Simulation summary

We ran PBEsol+SOC on Al$_4$Co$_5$Ru (space group P4/mmm, no. 123) (at 5 GPa) and found that its net magnetic moment is 0.18 μB per atom.

We ran GGA-PBEsol on Al$_3$CuCo$_3$ (space group R3m, no. 160) (+3% uniaxial strain along [0001]) (remark: doubtful) and found that its net magnetic moment is 0.35 μB per atom.

We ran rev-vdW-DF2 on Al$_6$Se$_5$S (space group P3m1, no. 156) (at 1.5 GPa) and found that its hole mass (harmonic mean over directions) is 0.377 m_e.

When Rh3Ni5 (space group I-4m2) is calculated with HSE12s (remark: doubtful: the cell isn't fully relaxed), the volume is 12.9 Å³ per atom.

When LaGaB2O6 (space group R-3) (on the lattice of YGaB2O6) is calculated with HSE06 hybrid DFT, the calculated band gap is 7.06 eV.

We ran RPA@r2SCAN on CuScSO (space group R3m, no. 160) (remark: doubtful: it includes the strain energy of another functional's geometry) and found that its formation energy is -1.97 eV per atom.

We ran MACE-MPA-0 (machine-learned potential) on CuTa$_4$Ti$_5$ (space group P4/mmm, no. 123) and found that its bulk modulus is 126 GPa.

When AgCa$_2$LiCl$_6$ (space group R3, no. 146) (-1% biaxial strain in the (0001) plane) is calculated with HSE06 hybrid DFT, the calculated band gap is 5.29 eV.

When Ga$_6$Al$_2$Sc (space group P6/mmm, no. 191) is calculated with GGA-PBEsol, the formation energy is -0.12 eV per atom.

We ran r2SCAN+D3(BJ) on ZrSeS$_4$ (space group P2/m, no. 10) and found that its density is 3.740 g/cm³, its mean distance to the nearest neighbour is 2.515 Å, its lattice constant a is 5.788 Å, its lattice constant b is 3.618 Å, its lattice constant c is 6.328 Å and its β of the conventional cell is 90.12 °.

We ran SevenNet-l3i5 (machine-learned potential) on Nb4CrCN4 (space group I4mm) and found that its lowest optical phonon at the zone centre (negative if imaginary) is -170.5 cm⁻¹.

When AlCr (space group Fd$\bar{3}$m, no. 227) (+3% biaxial strain in the (110) plane, other dimensions held) is calculated with rMS-RPBEl, the net magnetic moment is 0.00 μB per atom.

We ran r2SCAN+rVV10 on Mn$_2$NbTe$_6$ (space group C2/m, no. 12) (remark: doubtful: it relaxed to a cell whose proportions differ from the given one's by over 8%) and found that its bulk modulus is 33 GPa.

We ran mBEEF on Fe$_2$NbBa$_3$S$_9$ (space group P$\bar{3}$m1, no. 164) and found that its density of states within about 0.4 eV of the Fermi level is 0.450 states/eV per atom, its spin polarisation near the Fermi level is -29.13 % and its largest spin moment on one atom is 3.501 μB.

We ran GLLB-SC on BeCN$_2$ (space group I$\bar{4}$2d, no. 122) (-0.75% biaxial strain in the (001) plane) (remark: doubtful: the differences between the cells may be largely numerical noise or rounding) and found that its mean electron effective mass is 0.96 electron masses.

We ran HSE06 hybrid DFT on Ruddlesden-Popper Sr2TiO4 (space group I4/mmm) (remark: doubtful) and found that its mean electron effective mass is 0.61 electron masses.

We ran HSE06 hybrid DFT on GaCsTe$_2$ (space group Ama2, no. 40) and found that its calculated band gap is 2.30 eV.

When HfBi$_2$BaO$_6$ (space group R3, no. 146) (+2.25% shear strain between [0001] and [1-100]) is calculated with r2SCAN meta-GGA (remark: doubtful), the hole mass (harmonic mean over directions) is 2.046 m_e.

We ran HSE06 hybrid DFT on SnGeSi7C3 (space group Cm) (-4.5% biaxial strain in the (001) plane) and found that its calculated band gap is 0.00 eV.

When Co$_3$Pt$_2$Mn (space group C2/m, no. 12) (-0.75% uniaxial strain along [010]) is calculated with HSE06 hybrid DFT (remark: doubtful: the cell isn't fully relaxed), the volume is 14.0 Å³ per atom.

We ran BLYP on Rb2CuRhF6 (space group Fm-3m) (remark: doubtful: it includes the strain energy of another functional's geometry) and found that its formation energy is -2.19 eV per atom.

We ran PET-OMat-S (machine-learned potential) on In$_2$AgAuNi (space group P3m1, no. 156) (-2% uniaxial strain along [11-20]) and found that its energy relative to the unstrained cell is 0.572 meV/atom and its uniaxial stress, positive in tension is -0.468 GPa.

When Ca3CoO (space group Pm-3m) is calculated with PET-OMat-S (machine-learned potential), the bulk modulus is 42 GPa.

When C$_3$H$_5$NS$_2$ (space group P$\bar{1}$, no. 2) (at 1.5 GPa) is calculated with r2SCAN meta-GGA, the hole mass (harmonic mean over directions) is 1.153 m_e.

When V3Zn (space group Pm-3m) (spins alternating (111) planes) is calculated with GGA-PBEsol (remark: doubtful), the net magnetic moment is 0.00 μB per atom.

When unstrained SiC (4H, P63mc) is measured, the band gap is 3.27 eV (indirect). We ran HSE06 hybrid DFT on silicon carbide (SiC) (space group P3m1, no. 156) (+0.75% shear strain between [11-20] and [0001]) and found that its calculated band gap is 2.62 eV.

When CoPt2Ni9 (space group P-3m1) (-1% biaxial strain in the (0001) plane) is calculated with HSE06 hybrid DFT, the density of states within about 0.4 eV of the Fermi level is 0.297 states/eV per atom, the spin polarisation near the Fermi level is -37.37 % and the largest spin moment on one atom is 2.083 μB.

When Ni$_2$Pt$_2$CoFe$_3$ (space group Pmmm, no. 47) is calculated with r2SCAN meta-GGA, the density of states within about 0.2 eV of the Fermi level is 0.528 states/eV per atom, the spin polarisation near the Fermi level is -43.98 % and the largest spin moment on one atom is 3.103 μB.

When Sn$_7$STe$_6$ (space group C2/m, no. 12) (on the lattice of Pb7STe6) is calculated with N12-SX, the calculated smallest direct gap is 0.537 eV.

We ran DD-RSH-CAM on HfBaAs$_2$O$_8$ (space group P$\bar{3}$m1, no. 164) and found that its onset of strong absorption (10 per μm) is 8.972 eV, its reflectance at 589 nm is 5.683 %, its refractive index at 589 nm is 1.626, its extinction coefficient at 589 nm is 0.000, its refractive index at 193 nm is 1.766 and its extinction coefficient at 193 nm is 0.000.

When ordered Ba$_{1.5}$Sr$_{0.5}$GeO$_3$ (space group P$\bar{3}$m1, no. 164) (+2% biaxial strain in the (10-10) plane) is calculated with HSE06 hybrid DFT, the calculated band gap is 2.99 eV.

We ran MACE-MPA-0 (machine-learned potential) on HgPb$_2$Te$_3$ (space group Immm, no. 71) (remark: without LO-TO splitting) and found that its highest zone-center phonon frequency is 96 cm⁻¹.